First-principles data

At the r2SCAN+rVV10 level, orthorhombic antipolar ZrO2 (space group No. 61, Pbca) containing gallium on 6.25% and vanadium on 6.25% of its cation sites (stress-free, one quasi-random Zr28Ga2V2O64 cell) (remark: not checked against measurements) shows a theoretical band-gap energy (counting any defect levels) of 2.03 eV.